At the the Bethe-Salpeter equation (on r²SCAN's bands, from HSE06's gap) level, cubic SrSiF6 (strontium hexafluorosilicate) (#225) (gap: HSE06) shows an energy of the lowest optically active exciton (with Eg from HSE06) of 8.04 eV.